Task: estimate the r2SCAN result for ZrNbC$_2$ (R$\bar{3}$m, rhombohedral).
Answer: cell volume per atom 12.1 Å³/atom